Calculated properties

When Sr2MnTcO6 (P-3m1) is calculated with r²SCAN+U, the max. atomic moment is 2.51 Bohr magnetons, the magnetization is 0.00 T and the min(E_non-FM) − E_FM is -168 meV per magnetic atom. When Cs3FeSe2I2 (Immm) is calculated with r²SCAN+rVV10, the max. atomic moment is 3.33 Bohr magnetons and the magnetization is 0.00 T. We ran r²SCAN+U on MnTi2Cl6 (P-31m) and found that its max. atomic moment is 4.50 Bohr magnetons and its magnetization is 0.00 T. We ran r²SCAN+rVV10 on Tl2FeGaO4 (I-4) and found that its max. atomic moment is 3.66 Bohr magnetons, its magnetization is 0.00 T and its min(E_non-FM) − E_FM is -9 meV per magnetic atom.